| crystal | symmetry | method | result |
|---|---|---|---|
| (101) tetragonal AlBa3O4F surface | I4/mcm | r2SCAN meta-GGA | specific surface energy 0.70 J/m2 |
| Zn4GeO6 | P3 | r2SCAN meta-GGA | G 35 GPa; elastic modulus 93 GPa |
| (110) cubic indium digermanate surface | - | r2SCAN meta-GGA | specific surface energy 2.11 J/m2 |
| (20-1) monoclinic Mn2GeO6 surface | C2/m | r2SCAN meta-GGA | specific surface energy 0.43 J/m2 |